{"formula": "baddeleyite-type hafnium oxide", "case": "nitrogen interstitial, total magnetization (μB): 0 for q = -1, 1 for q = -2", "xc": "DD-r²SCAN", "remark": "a lower electronic state was found; one charge is never the lowest (negative U); such values missed their lab check", "vertical photoionization energy (electron release from charge -2) [eV]": 4.90}